Relaxed structures from a DFT study of one NH3 molecule in silicon-rich hydrogenated amorphous silicon nitride (SiN:H) with 13% H (modelled as Si52N56H16)

They can include metastable forms, forms that only their symmetry keeps from distorting, and reference structures, such as a clean host or a free molecule. Many lattices were held, and may come from another functional. Learned potentials proposed many of the starting structures, and made any amorphous part.

A cell of the film with one added NH3 (19 H, 57 N and 52 Si atoms), relaxed in r2SCAN+rVV10:
128
Lattice="11.099 -0.0398 -0.0153 -0.0393 11.3021 -0.1179 -0.0156 -0.1183 11.2209" pbc="T T T"
Si 0.918 5.404 -0.055
Si 3.247 7.526 -0.073
N 1.541 7.076 -0.041
N 7.446 8.927 0.03
Si 10.595 1.545 0.204
Si 1.598 2.597 0.249
Si 8.543 7.6 0.195
N 10.405 5.01 0.363
Si 3.611 4.74 0.509
N 10.098 8.188 0.451
N 5.072 10.188 0.616
H 4.244 1.248 0.76
N 9.281 2.534 0.822
N 1.949 4.291 0.774
Si 0.833 10.457 0.834
N 4.133 6.353 0.9
N 2.496 10.787 1.039
Si 3.58 9.435 1.125
Si 7.248 5.186 1.246
Si 6.464 9.401 1.324
N 10.912 0.361 1.399
Si 2.912 1.123 1.369
H 5.533 1.232 1.428
H 6.983 2.071 1.361
H 5.339 3.442 1.414
N 4.335 3.558 1.44
N 8.479 6.388 1.496
H 6.929 0.488 1.841
N 6.432 1.398 1.91
Si 9.997 5.569 1.971
Si 5.509 6.509 1.996
H 7.428 4.023 2.135
Si 10.433 8.353 2.117
H 7.215 10.398 2.135
N 0.675 9.448 2.205
N 6.254 8.059 2.357
N 11.048 6.794 2.51
Si 9.355 2.599 2.696
N 3.259 8.597 2.659
N 2.893 1.689 2.982
Si 3.651 3.2 2.99
N 10.009 4.2 3.117
N 9.12 8.842 3.123
Si 10.712 0.655 3.187
Si 1.915 9.421 3.436
N 4.933 6.043 3.561
Si 7.796 7.668 3.581
Si 6.239 1.747 3.695
N 7.866 2.431 3.836
N 5.143 3.058 3.834
H 7.924 5.025 3.938
Si 3.757 7.398 3.853
N 2.284 6.373 3.999
Si 0.713 7.012 4.063
N 5.654 0.157 4.245
N 2.707 10.715 4.24
H 6.467 10.886 4.237
Si 2.01 0.955 4.276
Si 2.437 4.688 4.323
Si 9.472 10.103 4.317
Si 5.158 4.621 4.608
N 1.022 8.606 4.674
Si 10.509 4.483 4.83
H 8.266 10.832 4.806
Si 7.867 3.877 4.852
Si 4.292 10.409 4.93
N 10.611 6.19 4.956
N 4.343 8.609 5.014
N 1.025 3.927 5.119
N 3.698 4.76 5.474
N 6.432 4.253 5.687
N 2.43 1.632 5.826
N 9.236 3.918 5.914
Si 7.555 8.14 5.995
Si 10.992 9.135 5.965
N 6.287 6.917 6.275
Si 10.266 6.945 6.423
H 10.924 1.378 6.533
Si 1.46 2.897 6.486
Si 5.103 8.136 6.518
N 4.402 10.969 6.6
N 6.427 9.291 6.667
H 4.801 2.271 6.811
Si 3.74 1.249 6.981
Si 6.371 5.375 6.95
Si 3.333 5.122 7.055
N 8.78 7.507 7.086
H 6.857 0.609 7.215
N 0.116 2.125 7.236
H 0.996 10.799 7.343
Si 5.995 10.721 7.412
N 10.563 5.523 7.452
N 0.178 10.196 7.476
N 2.502 3.714 7.576
Si 9.262 4.416 7.644
N 2.278 6.455 7.561
H 8.958 1.182 7.757
N 4.862 5.314 7.776
N 7.646 4.942 8.021
Si 3.356 7.774 8.096
H 2.536 8.983 8.331
Si 0.761 6.077 8.424
Si 10.066 1.833 8.5
Si 9.232 7.783 8.712
H 2.146 11.029 9.023
N 9.582 3.373 9.129
N 10.958 7.421 9.054
N 9.105 9.483 9.116
Si 10.653 10.349 9.132
Si 3.144 0.846 9.234
N 6.152 10.393 9.151
Si 2.469 3.792 9.26
Si 4.889 5.74 9.432
N 1.125 4.837 9.544
Si 7.258 5.513 9.604
N 4.034 7.256 9.613
N 10.467 0.727 9.786
N 8.35 6.825 9.834
N 2.308 2.233 9.9
Si 7.682 9.996 9.984
N 3.864 4.495 10.051
Si 5.071 11.135 10.325
N 0.595 9.747 10.44
Si 0.313 8.052 10.603
H 8.052 -0.048 10.818
H 5.862 1.06 10.815
Si 9.237 3.769 10.84
N 7.611 4.403 10.889

A cell of the film with one added NH3 (19 H, 57 N and 52 Si atoms), relaxed in r2SCAN+rVV10:
128
Lattice="11.099 -0.0398 -0.0153 -0.0393 11.3021 -0.1179 -0.0156 -0.1183 11.2209" pbc="T T T"
N 1.453 7.117 -0.057
Si 3.15 7.568 -0.052
Si 0.848 5.45 0.001
Si 8.257 7.902 -0.036
Si 10.577 1.605 0.104
N 7.553 9.457 0.071
Si 1.592 2.631 0.319
N 9.925 8.106 0.414
Si 3.556 4.816 0.505
N 10.331 5.124 0.472
N 5.003 10.127 0.614
N 9.257 2.62 0.684
N 1.905 4.349 0.815
Si 0.771 10.49 0.795
H 4.318 1.195 0.895
Si 7.431 6.016 0.998
N 4.038 6.425 0.957
Si 3.511 9.456 1.148
N 10.774 0.349 1.235
H 5.262 3.339 1.206
N 2.428 10.827 1.151
N 4.277 3.563 1.306
Si 2.953 1.158 1.428
Si 6.477 9.635 1.391
H 6.232 1.637 1.978
Si 5.473 6.6 1.955
Si 10.381 8.309 2.051
Si 10.018 5.52 2.179
N 0.588 9.475 2.163
N 6.356 8.143 2.319
H 6.952 10.67 2.337
N 8.435 6.194 2.403
Si 9.223 2.646 2.53
N 0.009 6.852 2.489
N 3.251 8.645 2.721
Si 9.967 0.503 2.812
Si 3.636 3.36 2.886
N 2.953 1.768 3.049
N 9.117 8.787 3.106
N 10.151 4.062 3.167
Si 7.836 7.657 3.341
Si 6.205 2.058 3.397
Si 1.848 9.48 3.38
H 0.999 1.738 3.638
N 7.797 2.72 3.629
N 4.966 6.171 3.555
N 5.135 3.355 3.671
Si 3.663 7.34 3.847
N 0.246 1.14 4.018
N 2.251 6.339 3.97
Si 0.708 7.012 4.034
N 5.303 0.842 4.298
Si 2.453 4.691 4.347
H 8.107 5.229 4.272
H 5.698 11.227 4.286
Si 3.547 0.989 4.428
Si 9.412 10.043 4.35
N 2.745 10.701 4.381
H 0.651 0.323 4.52
Si 5.205 4.75 4.619
N 1.037 8.616 4.634
H 10.864 1.613 4.751
Si 7.925 3.922 4.89
Si 10.593 4.377 4.879
N 10.653 6.098 4.909
H 8.13 10.571 4.91
N 1.135 3.844 5.168
N 4.091 8.307 5.273
N 3.732 4.848 5.485
Si 3.692 9.901 5.517
N 6.435 4.133 5.701
Si 7.586 7.91 5.843
N 2.959 1.717 5.896
Si 10.926 9.136 5.876
N 9.302 3.779 5.955
N 6.306 6.718 6.169
Si 10.367 6.916 6.372
Si 1.702 2.801 6.474
Si 5.172 7.894 6.617
N 6.467 9.087 6.564
N 4.422 10.827 6.728
H 0.393 0.988 6.926
H 6.966 0.349 7.001
Si 6.393 5.235 6.982
N 8.807 7.398 6.954
Si 3.356 5.134 7.089
Si 3.988 1.225 7.225
H 5.257 1.991 7.249
N 0.418 1.97 7.251
N 10.618 5.468 7.403
N 0.223 10.176 7.423
H 1.225 10.384 7.423
Si 6.096 10.528 7.357
H 9.096 1.292 7.634
N 2.578 3.719 7.625
Si 9.299 4.404 7.649
N 2.302 6.451 7.628
N 4.891 5.313 7.814
N 7.676 4.916 8.06
Si 3.39 7.741 8.157
H 2.627 9.012 8.232
Si 10.207 1.883 8.422
Si 0.732 6.084 8.437
Si 9.185 7.899 8.543
N 10.85 7.398 9.036
N 9.11 9.606 8.966
N 9.649 3.399 9.108
N 6.153 10.424 9.095
Si 10.688 10.391 9.067
H 2.175 11.052 9.12
Si 2.444 3.829 9.3
Si 3.176 0.866 9.379
Si 4.895 5.774 9.467
N 1.077 4.853 9.592
Si 7.264 5.655 9.574
N 8.081 7.174 9.585
N 10.56 0.773 9.698
N 4.029 7.298 9.686
Si 7.755 10.287 9.864
N 2.35 2.274 9.985
N 3.815 4.585 10.06
H 8.156 0.357 10.352
N 0.546 9.72 10.417
Si 5.105 11.118 10.381
Si 0.172 8.039 10.585
Si 9.252 3.877 10.829
N 7.741 4.701 10.948
H 5.995 0.925 11.009

A cell of the film with one added NH3 (19 H, 57 N and 52 Si atoms), relaxed in r2SCAN+rVV10:
128
Lattice="11.099 -0.0398 -0.0153 -0.0393 11.3021 -0.1179 -0.0156 -0.1183 11.2209" pbc="T T T"
Si 3.172 7.504 -0.051
N 1.467 7.075 -0.031
Si 8.309 7.855 -0.041
N 7.577 9.405 0.033
Si 0.872 5.407 0.059
Si 10.711 1.604 0.254
Si 1.705 2.582 0.328
N 9.955 8.054 0.449
N 10.355 5.1 0.54
N 5.004 10.023 0.517
Si 3.609 4.738 0.584
N 9.381 2.584 0.787
N 1.949 4.293 0.845
Si 0.842 10.447 0.873
H 4.428 1.129 1.039
Si 7.458 6.001 1.042
N 4.081 6.368 0.963
Si 3.517 9.389 1.115
N 2.498 10.778 1.086
Si 6.426 9.458 1.288
H 7.555 0.949 1.426
Si 3.019 1.097 1.44
H 5.317 3.303 1.413
H 8.988 0.137 1.505
N 10.991 0.394 1.474
N 4.345 3.573 1.521
N 8.342 0.725 2.038
Si 5.489 6.475 2.001
Si 10.444 8.235 2.078
H 6.028 1.491 2.212
Si 10.013 5.454 2.245
N 0.673 9.364 2.178
N 6.365 8.041 2.313
H 6.817 10.408 2.308
N 8.474 6.256 2.444
N 0.041 6.771 2.541
Si 9.214 2.383 2.707
N 3.293 8.583 2.683
H 7.994 0.147 2.803
N 2.837 1.701 3.038
Si 3.628 3.195 3.054
N 9.192 8.836 3.128
N 10.038 4.001 3.226
H 5.723 10.892 3.238
Si 10.838 0.701 3.296
Si 7.872 7.704 3.352
Si 1.916 9.383 3.429
N 4.995 6.049 3.601
Si 6.113 1.746 3.666
N 7.753 2.48 3.83
Si 3.763 7.364 3.88
N 5.059 3.058 3.967
N 2.319 6.333 4.033
H 7.975 5.056 4.131
Si 0.753 6.954 4.08
N 5.499 0.122 4.196
Si 2.034 0.929 4.341
Si 9.648 10.117 4.307
N 2.667 10.666 4.289
Si 2.447 4.659 4.399
Si 5.164 4.612 4.686
N 1.066 8.547 4.679
H 8.333 10.653 4.792
Si 7.869 3.837 4.926
Si 10.522 4.351 4.889
N 10.635 6.092 4.942
Si 4.28 10.376 4.942
N 4.323 8.568 5.043
N 1.061 3.881 5.208
N 3.709 4.802 5.547
N 6.426 4.175 5.77
N 2.459 1.588 5.904
Si 7.473 7.911 5.89
N 9.242 3.828 6
Si 0.005 9.124 6.009
N 6.214 6.795 6.271
Si 10.331 6.88 6.395
Si 5.088 8.083 6.529
H 10.966 1.332 6.646
Si 1.496 2.862 6.565
N 6.488 9.186 6.566
N 4.465 10.939 6.597
H 4.835 2.235 6.892
N 8.823 7.555 6.893
H 7.016 0.477 7.022
Si 3.78 1.201 7.035
Si 6.348 5.282 7.029
Si 3.325 5.12 7.129
N 0.149 2.112 7.316
Si 6.084 10.665 7.294
H 1.173 10.721 7.353
N 10.56 5.505 7.479
N 0.313 10.18 7.483
N 2.265 6.451 7.638
N 2.503 3.717 7.652
Si 9.267 4.387 7.703
H 8.991 1.197 7.887
N 4.854 5.282 7.863
N 7.654 4.934 8.088
Si 3.356 7.763 8.152
H 2.568 8.996 8.361
Si 0.73 6.074 8.491
Si 9.21 7.927 8.549
Si 10.113 1.864 8.595
N 10.89 7.443 9.034
N 9.153 9.616 8.985
N 6.178 10.467 9.05
Si 10.747 10.392 9.129
N 9.603 3.405 9.209
H 2.211 11.014 9.163
Si 3.192 0.856 9.303
Si 2.452 3.811 9.335
Si 4.892 5.737 9.507
N 1.078 4.834 9.636
Si 7.28 5.625 9.627
N 8.147 7.129 9.581
N 4.023 7.251 9.668
N 10.61 0.754 9.837
Si 7.761 10.274 9.832
N 2.356 2.241 9.952
N 3.85 4.511 10.126
Si 5.115 11.097 10.34
H 8.172 0.325 10.39
N 0.533 9.71 10.501
Si 0.202 8.02 10.618
Si 9.279 3.838 10.933
N 7.768 4.669 11.015
H 6.008 0.869 11.054

A cell of the film with one added NH3 (19 H, 57 N and 52 Si atoms), relaxed in r2SCAN+rVV10:
128
Lattice="11.099 -0.0398 -0.0153 -0.0393 11.3021 -0.1179 -0.0156 -0.1183 11.2209" pbc="T T T"
Si 10.62 1.574 0.148
Si 1.631 2.603 0.208
N 9.939 8.06 0.338
N 10.345 5.08 0.425
Si 3.59 4.761 0.456
N 5.026 10.139 0.498
N 1.926 4.312 0.724
Si 0.814 10.445 0.743
N 9.293 2.558 0.753
N 4.07 6.392 0.834
H 4.361 1.188 0.892
Si 7.439 6.013 0.921
Si 3.539 9.431 1.01
N 2.469 10.794 0.958
H 5.293 3.313 1.247
Si 6.495 9.573 1.202
N 10.906 0.355 1.318
Si 2.96 1.121 1.317
N 4.324 3.585 1.377
Si 5.48 6.555 1.866
H 6.186 1.443 1.994
Si 10.41 8.275 1.973
Si 10.018 5.503 2.113
N 0.651 9.392 2.073
H 7.109 10.599 2.081
N 6.363 8.127 2.19
N 8.463 6.234 2.311
N 0.033 6.812 2.427
Si 9.322 2.551 2.602
N 3.279 8.598 2.558
N 2.816 1.721 2.922
Si 3.634 3.202 2.917
N 9.157 8.831 3.035
Si 10.698 0.603 3.091
N 10.108 4.057 3.12
Si 7.838 7.676 3.256
Si 1.91 9.406 3.304
H 5.96 10.825 3.254
Si 6.16 1.749 3.437
N 4.998 6.087 3.466
N 7.809 2.487 3.658
N 5.105 3.062 3.782
Si 3.761 7.39 3.761
N 2.322 6.344 3.916
H 8.021 5.053 3.959
Si 0.759 6.979 3.964
N 5.596 0.129 4.101
N 2.669 10.701 4.142
Si 1.98 0.949 4.211
Si 2.455 4.669 4.273
Si 9.584 10.067 4.284
Si 5.173 4.626 4.522
N 1.091 8.564 4.57
Si 7.88 3.866 4.782
Si 10.543 4.401 4.807
N 10.639 6.129 4.831
Si 4.271 10.402 4.815
N 4.331 8.599 4.916
H 8.68 1.096 4.956
H 7.53 -0.058 5.1
N 1.066 3.911 5.102
H 8.448 9.258 5.169
N 8.539 0.122 5.259
N 3.726 4.785 5.41
N 6.441 4.229 5.611
N 2.412 1.599 5.781
Si 7.519 8.04 5.751
N 9.242 3.833 5.876
Si 0.035 9.144 5.899
N 6.255 6.872 6.175
H 8.679 0.074 6.275
Si 10.327 6.906 6.292
Si 5.095 8.113 6.411
Si 1.477 2.881 6.455
N 6.445 9.258 6.489
N 4.387 10.959 6.479
H 0.13 1.174 6.784
H 4.789 2.251 6.752
N 8.815 7.522 6.802
Si 3.728 1.227 6.917
Si 6.359 5.342 6.882
Si 3.334 5.124 6.992
H 6.822 0.579 7.063
N 0.165 2.098 7.238
N 10.572 5.492 7.345
Si 5.963 10.685 7.258
N 0.31 10.207 7.389
H 1.263 10.586 7.368
N 2.506 3.728 7.529
N 2.265 6.454 7.501
Si 9.253 4.41 7.591
N 4.86 5.304 7.721
H 8.957 1.236 7.787
N 7.639 4.934 7.961
Si 3.352 7.771 8.015
H 2.55 8.994 8.233
Si 0.729 6.084 8.361
Si 9.191 7.922 8.43
Si 10.1 1.885 8.492
N 9.113 9.625 8.843
N 10.876 7.44 8.917
Si 10.704 10.392 9.023
N 6.098 10.469 8.991
N 9.581 3.413 9.111
H 2.194 11.036 9.063
Si 3.167 0.884 9.206
Si 2.438 3.826 9.213
Si 4.881 5.751 9.372
N 1.068 4.852 9.511
Si 7.263 5.626 9.503
N 8.151 7.112 9.473
N 4.013 7.267 9.538
N 10.548 0.756 9.726
Si 7.718 10.277 9.716
N 2.309 2.263 9.844
N 3.836 4.528 9.996
H 8.121 0.33 10.262
Si 5.131 -0.125 10.402
N 0.51 9.711 10.373
Si 0.183 8.021 10.501
Si 9.235 3.835 10.843
H 5.984 0.977 10.927
N 7.733 4.668 10.902
Si 3.158 7.42 11.046
N 1.446 6.978 11.074
Si 8.274 7.738 11.064
N 7.529 9.269 11.101
Si 0.845 5.306 11.152
